| Formula | Symmetry | Theory | Volume [Å³/atom] |
|---|---|---|---|
| Co4Fe3Ni5 | No. 10 | PBEsol | 11 |